Calculations on monoclinic C20H12F2N4O4 (space group C2/c) (ε_biax = +0.5% in the (100) plane) with RS-DDH yield a theoretical Eg^dir of 3.688 eV.